Crystal  System  Functional  Remark  Quadrupole coupling C_Q of ¹⁷O [MHz]
a-InGaZnO₄  O atom (bonded to 2 In and 2 Zn; 3.11 Å from the defect) at an O vacancy holding one H (charge +1; as H on metal; the missing O was bonded to 3 In and 1 Zn; nearest metals In at 2.1 Å, In at 2.3 Å, In at 2.4 Å, Zn at 2.4 Å and Zn at 3.0 Å)  LAK on r²SCAN geometries  such values missed their lab check; a learned potential made the glass  3.72